Compound & Space group & Method & Average volume per atom [Å^3/atom] \\
\hline
GaBiO$_{4}$ & Cmmm & r2SCAN+rVV10 & 12 \\